Computed values

Calculations on the (100) surface of ZnO [Pbca] (8.2 Å film) with vdW-DF2 yield an IP of 5.95 eV. As measured, ZnO (P63mc) has an ionisation energy of 7.82 eV (photoemission threshold).